Simulation summary

Crystal  Symmetry  Case  Theory  Result
Al$_{2}$C$_{2}$TiV$_{3}$  P3m1, No. 156  -  PET-OMat-S (machine-learned potential)  shear modulus (Hill average) 117.3 GPa; Young's modulus (Hill average) 279.9 GPa; elastic constant C11 301.0 GPa; elastic constant C12 68.85 GPa; elastic constant C13 84.69 GPa; elastic constant C33 288.2 GPa
TiFeS2  P-3m1  -  DFT (PBE)  volume 14.5 Å³ per atom
PdPtSi  I-4m2, No. 119  -  DFT (PBE)  lattice constant a 4.084 Å; lattice constant c 5.649 Å; density 11.62 g/cm³; mean distance to the nearest neighbour 2.483 Å; shortest distance between two atoms 2.483 Å
TiSi (titanium monosilicide)  Cmmm, No. 65  (010) facet, 8.4 Å film  PET-MAD-S 1.6 (machine-learned potential)  surface energy 1.28 J/m²